Computed values

crystal; case; theory; d(Si–Cl) at the TS (bond cleaved) [Å]; lower bound on the imaginary mode frequency at the first-order saddle point [cm-1]
clean Ir(111); reaction SiCl4 → SiCl3* + Cl* (dissociative adsorption), surface supercell of 1.02 nm²; r2SCAN+rVV10; 2.55; 72